Relaxed structures from a DFT study of Si on Al's site near the interface of amorphous Al2O3 on amorphous InGaZn4O7

They can include metastable forms and reference structures, such as a clean host or a free molecule. Learned potentials proposed many of the starting structures, and made any amorphous part.

A periodic cell (Al51Ga11In11O155SiZn44, net moment 1 μB), relaxed in HSE06:
273
Lattice="11 0 0 0 11 0 0 0 25.5228" pbc="T T T"
Zn 3.548 4.363 0.032
Zn 0.571 1.346 0.158
O 5.492 3.846 0.154
O 8.582 7.759 0.17
Al 10.701 4.57 0.31
Zn 2.236 6.979 0.381
Zn 10.53 7.888 0.443
Zn 5.106 8.635 0.375
Ga 6.655 0.494 0.498
O 7.032 9.729 0.558
In 7.597 5.825 0.676
O 3.215 8.85 0.763
Zn 8.617 2.306 1.4
O 3.001 5.598 1.407
O 6.018 7.205 1.417
O 3.943 1.853 1.65
O 10.435 1.551 1.778
O 7.755 3.983 2.037
O 6.869 1.363 2.095
O 10.878 4.454 2.09
O 0.887 7.587 2.086
In 7.752 8.447 2.108
In 5.709 3.191 2.253
Zn 4.467 6.512 2.368
O 8.656 6.573 2.538
Zn 1.367 5.668 2.562
Zn 2.386 8.894 2.595
Zn 10.688 10.89 2.726
O 9.547 9.338 2.937
Ga 3.065 0.968 3.02
O 1.678 10.685 2.985
Zn 0.322 2.776 3.146
O 4.861 4.864 3.297
Zn 10.505 7.681 3.524
In 8.917 4.808 3.629
O 3.804 7.913 3.608
O 6.973 9.596 3.622
O 4.395 0.009 3.83
O 2.168 2.428 3.784
Zn 6.313 0.651 3.851
O 5.539 2.532 4.35
O 1.943 5.466 4.441
Zn 5.298 8.951 4.414
In 3.421 3.853 4.636
Ga 8.655 10.017 4.584
O 10.282 0.17 4.735
O 10.178 3.373 4.676
Zn 5.761 5.709 4.809
O 0.938 8.416 4.851
O 9.937 6.335 5.006
Zn 1.071 10.378 5.013
Zn 2.605 7.303 5.056
O 7.686 0.436 5.344
O 7.574 5.003 5.282
O 6.351 7.368 5.521
Zn 4.25 0.459 5.721
In 0.356 4.834 5.726
O 8.917 8.662 5.813
Zn 9.412 1.571 5.885
Ga 8.131 6.874 5.878
O 4.642 4.645 6.073
O 2.38 0.192 6.184
In 6.435 3.225 6.17
O 5.118 9.744 6.188
In 10.764 7.997 6.566
O 1.794 3.576 6.652
O 3.228 7.734 6.833
Zn 6.65 10.811 6.904
O 5.364 1.46 7.015
Zn 1.487 1.654 6.98
O 8.166 2.436 7.159
Zn 5.263 8.092 7.157
O 0.541 6.189 7.404
Zn 2.726 9.593 7.436
O 10.683 1.447 7.592
O 8.672 6.893 7.723
O 0.752 9.368 7.683
Zn 4.661 5.12 7.949
O 6.229 4.041 8.207
Zn 2.283 6.827 8.23
Zn 9.683 2.856 8.506
Ga 1.941 3.838 8.497
O 5.57 6.777 8.514
O 6.806 9.765 8.512
Zn 4.215 1.184 8.552
Zn 7.28 5.659 8.747
Zn 0.015 10.833 8.662
Zn 6.961 2.33 8.766
O 2.534 2.124 8.875
Zn 10.223 5.757 8.882
O 3.795 10.314 8.909
O 3.084 5.131 9.09
In 8.31 8.515 9.101
O 8.771 4.491 9.275
O 0.38 4.015 9.426
O 9.48 10.126 9.758
O 5.654 1.44 9.934
O 2.386 7.695 9.907
O 8.568 2.066 10.136
Zn 5.688 10.283 10.109
O 10.411 7.093 10.28
O 1.117 10.976 10.312
O 7.515 7.112 10.413
Zn 5.518 7.307 10.374
In 2.817 9.623 10.663
Ga 8.524 0.368 10.829
In 2.13 1.706 10.926
Ga 8.374 3.766 10.979
Ga 1.042 7.287 11.044
Zn 3.455 5.154 11.112
O 4.742 8.872 11.207
Zn 0.324 4.439 11.347
Ga 5.353 2.506 11.383
O 6.598 3.885 11.412
Zn 10.729 9.92 11.4
O 3.65 3.232 11.475
O 7.111 10.488 11.458
O 3.496 0.354 11.745
O 9.526 4.927 11.843
Zn 8.939 6.948 11.754
O 4.886 6.17 11.931
O 0.645 2.641 12.137
O 1.648 5.793 12.075
O 1.149 8.794 12.072
O 9.721 0.372 12.26
O 9.365 8.639 12.671
Zn 6.374 5.308 12.787
Zn 4.718 7.922 12.94
Ga 10.15 1.915 13.065
Zn 7.714 9.612 13.065
O 5.589 1.699 13.158
O 8.538 2.82 13.154
Al 4.057 0.634 13.359
O 7.924 6.212 13.628
Zn 1.621 3.078 13.835
Zn 9.286 4.888 13.815
Zn 10.931 8.632 13.771
Al 2.048 6.19 13.864
O 3.017 7.656 13.877
O 3.029 1.8 14.08
Zn 4.312 3.287 14.145
O 6.277 8.391 14.069
Ga 7.075 2.392 14.192
O 2.779 4.621 14.301
O 4.188 10.133 14.295
O 6.172 4.08 14.383
O 10.869 4.142 14.421
O 0.479 6.884 14.542
O 7.17 10.688 14.64
O 10.866 1.617 14.738
O 1.171 9.906 14.684
Al 7.469 7.36 14.945
Al 2.77 9.118 14.853
Al 5.711 9.818 15.264
Al 0.318 0.142 15.597
O 7.806 1.876 15.845
Al 10.9 3.12 15.814
O 8.796 8.115 15.755
Al 8.087 0.144 16.043
O 9.732 10.492 16.017
Al 5.905 4.819 16.087
O 4.309 5.65 16.149
O 4.585 3.202 16.169
Al 2.963 4.394 16.229
O 6.706 6.435 16.193
Si 0.394 6.634 16.187
O 1.63 3.16 16.252
O 1.838 5.965 16.406
O 3.081 8.754 16.488
O 5.356 0.207 16.574
O 10.086 5.87 16.668
O 6.153 8.883 16.705
Al 9.715 8.951 16.923
O 7.438 4.244 16.951
O 0.362 8.148 16.967
O 0.856 0.697 17.088
Al 4.9 1.792 17.176
O 9.862 3.181 17.164
Al 8.014 2.641 17.495
Al 1.744 2.033 17.62
Al 8.675 5.372 17.576
Al 3.521 6.277 17.628
Al 6.401 7.433 17.78
Al 1.976 8.705 17.792
O 7.723 10.866 17.761
O 3.361 1.505 18.015
Al 6.051 10.193 17.985
O 3.139 4.567 18.075
O 6.241 2.381 18.229
O 5.057 6.503 18.518
O 7.782 6.577 18.547
O 2.5 7.277 18.638
O 9.586 9.406 18.642
O 2.168 10.071 18.846
O 8.939 1.849 18.891
O 1.132 2.93 18.987
Al 10.266 3.11 19.057
O 9.173 4.558 19.133
O 6.014 8.78 19.104
Al 8.983 0.101 19.19
O 5.124 0.107 19.342
Al 3.362 0.293 19.299
Al 2.548 4.14 19.671
Al 5.786 3.081 19.759
O 6.489 4.665 20.102
O 1.142 5.339 20.052
Al 10.03 8.484 20.061
O 4.006 3.049 20.192
Al 8.178 5.631 20.156
Al 5.233 5.894 20.154
O 0.754 8.403 20.172
O 10.695 0.252 20.279
Al 2.03 6.993 20.342
O 9.352 6.981 20.46
Al 1.18 10.148 20.451
O 7.825 10.83 20.541
Al 5.084 8.601 20.589
O 3.596 5.542 20.657
O 2.488 0.373 20.825
Al 6.166 0.301 20.867
O 10.507 3.055 20.917
O 3.355 8.309 20.985
O 6.003 2.031 21.163
O 5.896 7.128 21.229
Al 0.509 4.423 21.396
Al 10.758 1.459 21.646
O 9.53 9.171 21.629
O 5.349 9.952 21.661
Al 4.391 2.566 21.893
O 2.131 3.811 21.964
O 8.365 5.56 22.022
O 1.856 6.644 22.136
Al 9.042 7.3 22.187
Al 8.464 10.498 22.217
O 0.964 10.064 22.387
O 9.264 1.146 22.525
Al 3.282 5.317 22.508
Al 2.37 0.303 22.607
O 4.01 1.104 22.784
O 4.728 4.053 22.826
Al 3.01 8.044 22.756
O 1.098 1.628 22.883
O 10.76 4.842 22.947
O 6.878 0.298 22.978
O 7.657 7.921 23.029
Al 6.002 7.197 23.114
O 4.235 6.792 23.168
Al 8.938 4.598 23.344
O 10.456 7.492 23.262
O 7.555 3.376 23.396
Al 10.645 9.294 23.39
Al 5.1 10.526 23.384
Al 7.915 1.657 23.539
O 3.289 9.812 23.471
Al 0.832 6.353 23.648
Al 1.646 3.264 23.713
O 9.001 9.945 23.882
Al 6.047 4.204 24.024
O 2.273 5.064 24.055
O 5.771 8.847 24.091
O 6.559 5.858 24.233
O 1.961 7.849 24.218
Al 7.733 8.892 24.552
O 3.02 2.723 24.7
O 0.398 3.16 25.043
Al 2.136 9.555 24.986
O 5.066 0.388 25.07
O 9.083 4.734 25.118
O 0.32 9.511 25.096
O 8.018 1.47 25.259
O 2.182 0.321 25.403
O 0.357 6.141 25.409
Al 3.633 1.341 25.509

A periodic cell (Al103Ga22In22O310SiZn88, charge +1), relaxed in HSE06:
546
Lattice="11 11 0 -11 11 0 0 0 25.5228" pbc="T T T"
Zn 3.566 4.374 0.038
Al -7.373 12.345 0.018
Al 3.627 12.347 0.025
Zn 3.568 15.386 0.032
Zn 0.567 1.347 0.178
O -2.427 7.761 0.167
Zn 0.566 12.342 0.17
O -5.489 14.86 0.162
O 5.515 14.883 0.163
O -2.426 18.77 0.172
Al -0.303 4.586 0.32
Zn 2.259 6.965 0.344
Al -0.297 15.585 0.321
Zn -0.471 7.907 0.419
Zn -5.902 8.634 0.363
Zn 5.104 8.641 0.365
Zn 2.252 17.971 0.352
Zn -0.469 18.903 0.422
Ga -4.346 11.498 0.494
Ga 6.65 11.504 0.497
O -3.981 9.731 0.562
O 7.012 9.736 0.564
In -3.415 5.83 0.661
In -3.405 16.836 0.662
O -7.791 8.843 0.764
O 3.213 8.839 0.763
O 3.005 5.611 1.417
O -4.98 7.204 1.417
O 6.023 7.208 1.42
Zn -2.378 13.307 1.399
Zn 8.623 13.304 1.411
O 3.006 16.611 1.418
O -7.048 12.862 1.679
O 3.963 12.865 1.683
O -0.559 1.562 1.817
O -0.56 12.563 1.811
O -3.224 14.991 2.05
O -3.226 3.987 2.057
O -0.121 4.479 2.103
O 0.874 7.606 2.094
In -3.248 8.455 2.103
In 7.753 8.461 2.105
O -4.122 12.364 2.098
O 6.872 12.365 2.103
O -0.118 15.478 2.103
O 0.877 18.6 2.088
In -5.274 14.196 2.255
In 5.725 14.202 2.259
Zn 4.47 6.527 2.371
Zn 4.471 17.523 2.374
Zn 1.367 5.705 2.557
O -2.334 6.591 2.552
Zn -8.627 8.902 2.598
Zn 2.377 8.899 2.592
Zn 1.374 16.699 2.564
O -2.327 17.595 2.552
Zn -0.307 10.905 2.767
Zn 10.707 10.903 2.78
O -1.46 9.356 2.949
O -1.461 20.362 2.949
O -9.321 10.688 3.032
O 1.678 10.689 3.03
Ga -7.94 11.966 3.038
Ga 3.063 11.97 3.036
Zn 0.338 13.8 3.148
Zn 0.335 2.804 3.151
O 4.874 4.876 3.298
O 4.877 15.878 3.31
Zn -0.504 7.694 3.532
Zn -0.511 18.689 3.52
In -2.07 4.829 3.639
O -7.2 7.916 3.613
O 3.797 7.916 3.618
O -4.035 9.583 3.632
O 6.96 9.588 3.631
In -2.061 15.826 3.633
O 2.18 2.45 3.793
O -6.596 11.02 3.836
O 4.393 11.021 3.849
O 2.182 13.446 3.794
Zn -4.686 11.647 3.851
Zn 6.304 11.65 3.857
O 1.955 5.473 4.438
Zn -5.704 8.938 4.433
Zn 5.298 8.936 4.436
O -5.44 13.546 4.35
O 5.551 13.548 4.359
O 1.962 16.46 4.443
In 3.438 3.869 4.616
Ga -2.357 10.003 4.594
Ga 8.64 10.008 4.594
In 3.446 14.858 4.63
O -0.793 3.411 4.68
O -0.788 14.407 4.675
Zn -5.238 5.71 4.841
O -0.726 11.163 4.773
O 10.269 11.164 4.778
Zn -5.241 16.709 4.827
O 0.928 8.4 4.872
O 0.926 19.384 4.851
O -1.044 6.325 5.027
O -1.041 17.314 5.023
Zn 2.611 7.319 5.077
Zn -9.97 10.334 5.131
Zn 1.057 10.356 5.074
Zn 2.61 18.312 5.066
O -3.416 5.011 5.294
O -3.419 16.015 5.277
O -3.327 11.416 5.362
O 7.668 11.423 5.361
O -4.65 7.365 5.559
O 6.341 7.363 5.553
In 0.38 4.849 5.728
Zn -6.751 11.46 5.722
Zn 4.234 11.452 5.737
In 0.385 15.831 5.732
O -2.08 8.638 5.805
O -2.086 19.632 5.791
Ga -2.875 6.864 5.914
Zn 9.404 12.534 5.943
Ga -2.881 17.859 5.9
Zn -1.593 12.519 5.953
O 4.632 4.638 6.076
O 4.639 15.633 6.092
O -5.916 9.734 6.193
O 5.087 9.734 6.197
O -8.61 11.218 6.193
O 2.374 11.195 6.216
In -4.557 14.216 6.18
In 6.436 14.213 6.194
In -0.249 7.966 6.591
In -0.254 18.941 6.572
O 1.776 3.594 6.674
O 1.784 14.569 6.679
O 3.232 18.724 6.844
O 3.229 7.721 6.86
Zn -4.376 10.799 6.912
Zn 6.619 10.809 6.913
Zn 1.503 1.666 7.006
O -5.633 12.454 7.007
O 5.346 12.455 7.018
Zn 1.494 12.646 7.04
Zn -5.702 8.12 7.221
Zn 5.291 8.117 7.217
O 8.175 13.443 7.171
O -2.817 13.459 7.154
O 0.543 6.166 7.425
Zn -8.257 9.584 7.438
O 0.546 17.161 7.414
Zn 2.738 9.583 7.467
O 0.728 20.442 7.522
O -0.31 1.476 7.601
O 0.751 9.373 7.645
O -0.318 12.443 7.62
O -2.293 6.899 7.745
O -2.292 17.891 7.727
Zn 4.668 5.126 7.959
Zn 4.676 16.112 7.981
O -4.764 15.045 8.187
O 6.253 15.044 8.206
Zn 2.308 17.783 8.232
Zn 2.29 6.82 8.266
Ga 1.954 3.845 8.52
O -5.41 6.76 8.539
O 5.586 6.763 8.537
O -4.249 9.674 8.472
O 6.765 9.687 8.472
Ga 1.954 14.826 8.53
Zn -1.303 2.858 8.563
Zn -6.764 12.182 8.559
Zn 4.226 12.179 8.586
Zn -1.306 13.855 8.564
Zn 0.019 21.83 8.629
Zn 0.028 10.815 8.677
Zn -3.696 5.637 8.829
Zn -4.014 13.376 8.811
Zn 6.998 13.368 8.82
Zn -3.706 16.628 8.826
Zn -0.765 5.738 8.942
O -7.191 10.31 8.908
O 3.822 10.297 8.934
O -8.451 13.123 8.859
O 2.541 13.111 8.903
Zn -0.77 16.726 8.949
O 3.1 5.129 9.11
In -2.698 8.52 9.136
In 8.307 8.506 9.104
O 3.101 16.114 9.114
O -2.21 4.471 9.362
O 0.377 15.014 9.42
O -2.23 15.471 9.357
O 0.398 4.006 9.455
O -1.515 10.117 9.729
O 9.483 10.122 9.702
O 2.401 7.684 9.94
O -5.342 12.429 9.938
O 5.685 12.414 9.935
O 2.359 18.719 9.862
Zn -5.313 10.261 10.111
Zn 5.698 10.253 10.108
O -2.454 13.047 10.098
O 8.584 13.047 10.137
O -0.542 7.088 10.306
O -9.864 10.963 10.251
O 1.164 10.954 10.291
O -0.55 18.125 10.272
O -3.468 7.097 10.426
Zn -5.48 7.283 10.4
Zn 5.518 7.287 10.399
O -3.475 18.107 10.408
In -8.171 9.606 10.664
In 2.842 9.609 10.704
Ga -2.45 11.374 10.841
Ga 8.559 11.356 10.834
In -8.859 12.678 10.91
In 2.138 12.688 10.987
Ga -2.585 3.707 11.114
Ga 1.078 7.272 11.107
Ga -2.598 14.687 11.118
Ga 1.09 18.249 11.069
Zn 3.461 5.136 11.19
O -6.26 8.849 11.225
Zn 3.452 16.102 11.229
O 4.765 8.854 11.251
Zn -0.253 20.888 11.338
Zn 0.346 4.427 11.391
Zn -0.233 9.957 11.417
O -3.853 10.421 11.404
O 7.155 10.427 11.413
Ga -5.641 13.496 11.394
Ga 5.392 13.469 11.401
O -4.418 14.895 11.382
O 6.607 14.879 11.396
Zn 0.379 15.409 11.386
O -7.356 14.201 11.463
O 3.696 14.181 11.493
Zn -2.031 17.955 11.717
Zn -2.026 6.959 11.752
O -7.519 11.323 11.766
O 3.493 11.322 11.815
O -1.437 4.945 11.906
O -6.081 6.15 11.947
O -1.425 15.944 11.856
O 4.925 6.149 11.952
O 1.19 19.809 12.035
O 0.682 2.611 12.13
O 1.663 5.768 12.125
O 1.183 8.81 12.091
O 0.71 13.662 12.142
O 1.694 16.767 12.065
O -1.222 11.418 12.193
O 9.795 11.352 12.216
O -1.608 19.65 12.64
O -1.599 8.652 12.666
Zn -4.57 5.307 12.79
Zn -4.553 16.3 12.798
O -2.539 13.647 12.916
O -2.481 2.701 12.988
Zn -6.319 7.87 12.965
Zn 4.735 7.868 12.982
Zn -3.267 9.592 13.045
Zn 7.73 9.578 13.044
Ga -0.822 1.9 13.057
O 5.637 12.636 13.141
Ga -0.815 12.971 13.114
O -5.426 12.678 13.16
Al -6.948 11.576 13.382
Al 4.112 11.556 13.419
O -3.042 6.25 13.644
O -3.027 17.249 13.625
Zn 0.012 19.612 13.686
Zn 1.652 2.997 13.846
Zn -0.023 8.659 13.763
Zn -1.353 16.314 13.807
Zn -1.491 5.189 13.901
O 3.02 7.559 13.911
O 2.962 18.598 13.887
Al 2.025 6.111 13.999
Al 2.004 17.103 14.045
O -4.734 8.376 14.065
O 6.332 8.352 14.106
O -7.955 12.727 14.141
Ga -3.879 13.411 14.14
Ga 7.105 13.41 14.136
Zn 1.56 13.752 14.127
Zn -6.655 14.223 14.147
Zn 4.309 14.271 14.099
O 2.739 15.464 14.233
O 0.225 17.726 14.249
O 2.814 4.53 14.274
O 4.224 10.019 14.344
O -6.825 10.073 14.344
O 3.173 12.695 14.262
O 6.186 15.066 14.348
O -0.155 4.014 14.377
O 0.19 12.32 14.444
O -0.414 14.815 14.4
O -4.801 15.068 14.372
O 0.31 6.808 14.452
O -3.802 10.659 14.621
O 7.203 10.661 14.624
O -0.136 1.53 14.727
O 1.25 9.705 14.845
O -9.794 9.801 14.773
Al -8.193 9.007 14.931
Al 2.85 8.969 14.947
Al -3.536 7.374 14.961
Al -3.463 18.326 14.983
Al -5.256 9.809 15.249
Al 5.777 9.782 15.264
Al -10.699 11.062 15.607
Al 0.398 11.078 15.578
Al -0.108 3.038 15.804
O -2.197 8.107 15.776
O -3.19 12.877 15.794
O 7.823 12.898 15.793
O -2.008 18.843 15.858
O 9.685 10.423 15.978
O -1.231 10.492 15.995
Al -2.862 11.157 15.993
Al 8.088 11.178 16.021
O 4.325 16.7 16.017
O 1.821 17.017 15.996
O 4.331 5.657 16.075
O 1.805 5.977 16.145
Si 0.317 6.622 16.12
Al -0.203 14.822 16.116
Al -5.087 15.792 16.074
Al 5.891 15.805 16.06
Al 0.204 17.733 16.064
O 1.626 3.141 16.237
Al 2.992 4.375 16.204
O -4.258 6.415 16.208
O -6.407 14.206 16.176
O 4.604 14.257 16.175
Al 2.964 15.45 16.152
O -4.243 17.401 16.229
O 1.516 14.278 16.268
O -0.951 5.805 16.614
O 3.175 8.442 16.577
O -7.892 8.486 16.564
O -5.655 11.193 16.559
O 5.351 11.185 16.564
O -0.874 16.458 16.618
O -4.818 8.886 16.693
O 6.318 8.899 16.707
O -3.582 4.223 16.948
Al -1.281 8.971 16.92
O 0.34 8.095 16.959
O -3.581 15.183 16.976
O 0.319 19.23 17.038
Al -1.304 19.96 16.979
O 0.957 11.577 17.081
O -10.203 11.686 17.09
Al 4.873 12.801 17.133
O -1.138 3.118 17.158
Al -6.113 12.778 17.163
O -1.134 13.935 17.242
Al 3.498 17.482 17.422
Al -2.387 5.39 17.55
Al 3.535 6.426 17.488
Al 1.66 13.036 17.546
Al -3 13.565 17.512
Al 7.999 13.626 17.493
Al 1.717 2.013 17.604
Al -2.407 16.356 17.576
O -3.259 10.917 17.724
Al -4.599 7.45 17.774
Al 6.421 7.453 17.8
Al 1.948 8.645 17.817
O 7.729 10.954 17.751
Al 1.898 19.664 17.835
O 3.063 15.731 17.943
O 3.099 4.678 17.991
Al -4.93 10.21 17.968
Al 6.075 10.233 17.988
O -7.661 12.495 17.989
O 3.319 12.55 17.958
O -4.787 13.353 18.227
O 6.217 13.368 18.207
O -5.997 6.568 18.446
O 5.039 6.551 18.48
O -3.237 6.593 18.553
O 2.423 7.193 18.628
O -1.432 9.415 18.638
O -3.206 17.592 18.562
O 2.406 18.209 18.617
O -1.496 20.43 18.679
O 2.217 10.026 18.829
O -8.828 10.068 18.819
O 8.908 12.89 18.938
O 1.11 13.953 18.94
O 1.134 2.954 18.955
Al -0.744 3.132 19.047
O -2.173 12.863 19.035
O -1.832 4.584 19.102
O -4.975 8.804 19.094
O 5.999 8.811 19.091
Al -0.782 14.064 19.1
O -1.829 15.559 19.125
Al -2.04 11.107 19.21
Al 8.963 11.143 19.216
Al 3.335 11.33 19.241
O -5.887 11.108 19.327
O 5.097 11.133 19.321
Al -7.645 11.29 19.28
Al 2.521 15.197 19.508
Al 2.538 4.187 19.569
Al -5.224 14.096 19.743
Al 5.751 14.107 19.72
O -4.546 4.697 20.053
O 1.136 5.314 20.071
Al -2.835 5.638 20.142
Al -5.808 5.932 20.079
Al 5.209 5.923 20.117
O 0.745 8.402 20.139
Al -0.981 8.495 20.056
O -7.016 14.096 20.141
O 3.961 14.117 20.108
O -4.528 15.691 20.079
O 1.136 16.305 20.073
Al -0.991 19.505 20.075
Al -2.812 16.626 20.167
O 0.737 19.416 20.151
Al 2.025 6.968 20.341
O -0.312 11.244 20.26
O 10.681 11.258 20.275
Al 2.034 17.964 20.333
Al 1.186 10.141 20.418
Al -9.829 10.152 20.435
O -1.669 6.997 20.455
O -3.209 10.795 20.546
O 7.786 10.861 20.549
O -1.665 17.998 20.471
O 3.58 5.566 20.646
Al -5.927 8.627 20.571
Al 5.063 8.634 20.58
O 3.569 16.578 20.632
O -8.529 11.387 20.802
O 2.46 11.406 20.778
O -0.477 3.049 20.912
Al -4.859 11.32 20.857
Al 6.121 11.349 20.855
O -0.466 14.021 20.938
O -7.665 8.329 20.962
O 3.333 8.324 20.975
O 5.922 13.072 21.139
O -5.13 7.14 21.195
O 5.873 7.152 21.211
O -5.047 13.046 21.151
Al 0.544 4.385 21.415
Al 0.566 15.361 21.415
O -1.462 9.18 21.636
O -1.485 20.191 21.644
Al -0.252 1.457 21.651
O -5.679 9.973 21.657
O 5.323 9.986 21.654
Al -0.242 12.42 21.66
Al 4.281 13.63 21.843
Al -6.675 13.605 21.863
O 2.164 3.791 22.018
O -2.632 5.556 22.016
O 2.186 14.767 22.028
O -2.624 16.55 22.031
O 1.846 6.645 22.139
O 1.848 17.647 22.134
Al -1.966 7.299 22.181
Al -2.567 10.483 22.219
Al 8.43 10.515 22.219
Al -1.967 18.297 22.196
O -10.043 10.07 22.369
O 0.964 10.067 22.352
Al 3.283 5.327 22.512
O -1.748 12.126 22.52
O 9.251 12.153 22.528
Al 3.288 16.334 22.503
Al -8.641 11.315 22.587
Al 2.364 11.315 22.568
Al -8.007 8.066 22.737
Al 2.993 8.063 22.745
O -7.019 12.134 22.772
O 3.975 12.144 22.756
O -6.275 15.069 22.823
O 4.719 15.08 22.816
O 1.082 1.627 22.902
O 1.084 12.612 22.918
O -0.226 4.827 22.958
O -3.357 7.935 23.005
O 7.645 7.919 23.029
O -4.141 11.31 22.984
O 6.854 11.331 22.985
O -0.211 15.818 22.953
Al -5.012 7.21 23.083
Al 5.986 7.21 23.101
O -6.777 6.822 23.155
O 4.221 6.815 23.164
Al -2.055 4.6 23.34
O -0.556 7.491 23.264
Al -2.037 15.583 23.341
O -0.553 18.497 23.266
Al -0.366 9.302 23.363
Al -5.915 10.553 23.379
Al 5.083 10.567 23.376
O -3.435 14.376 23.401
O 7.556 14.387 23.401
Al -0.375 20.309 23.372
O -7.728 9.839 23.475
O 3.271 9.846 23.475
Al -3.087 12.654 23.539
Al 7.908 12.67 23.548
Al 0.824 6.357 23.646
Al 0.83 17.359 23.643
Al 1.648 3.267 23.746
Al 1.654 14.265 23.753
O -2.016 9.941 23.884
O 8.975 9.957 23.885
Al -4.949 15.209 24.013
Al 6.043 15.219 24.004
O 2.28 5.086 24.081
O -5.234 8.861 24.085
O 5.763 8.869 24.082
O 2.284 16.088 24.076
O -4.452 5.876 24.216
O 1.949 7.87 24.211
O -4.46 16.87 24.231
O 1.951 18.867 24.209
Al -3.286 8.89 24.544
Al 7.714 8.898 24.548
O -7.986 13.729 24.739
O 3.019 13.731 24.747
Al -8.872 9.566 24.989
Al 2.131 9.572 24.992
O 0.395 3.165 25.074
O -1.919 4.747 25.12
O 0.312 9.536 25.074
O -5.941 11.406 25.074
O 5.057 11.415 25.071
O 0.398 14.164 25.075
O -1.913 15.744 25.12
O 0.307 20.532 25.081
O -2.975 12.469 25.262
O 8.02 12.479 25.269
O 0.356 6.155 25.414
O 0.357 17.153 25.41
O -8.82 11.32 25.47
O 2.185 11.318 25.497
